DFT results

| Formula | Symmetry | Functional | Lowest optical phonon at the zone centre (negative if imaginary) [cm⁻¹] |
|---|---|---|---|
| As5BiY6 | C2/m | MACE-MPA-0 (machine-learned potential) | 73.84 |